PdPtTiZn (I-4m2) | r2SCAN meta-GGA | Pd quadrupolar coupling magnitude 22.3 MHz | highest nuclear quadrupole resonance frequency of palladium 6.70 MHz | principal EFG component Vzz at the Pt site -8.34 ×10²¹ V/m² | Pt quadrupolar asymmetry parameter ηQ 0.00
CaAuInGa (Cmc21) | r2SCAN meta-GGA | Au quadrupolar coupling magnitude 110 MHz | highest nuclear quadrupole resonance frequency of gold 56.0 MHz